Task: estimate the rev-vdW-DF2 result for Co(PF3)2(a) → Co(PF3)(a) + PF3(a), CoAl(110), Al/Co termination (remark: an earlier saddle may be higher; the saddle is mainly another motion than the bond's breaking).
Answer: TS Co···F distance (bond cleavage) 2.16 angstrom, magnitude of the TS imaginary frequency with the slab atoms held fixed 77 cm-1, total net Bader charge of the adsorbed species in the TS geometry -0.76 e and ZPE correction to the forward barrier -0.04 eV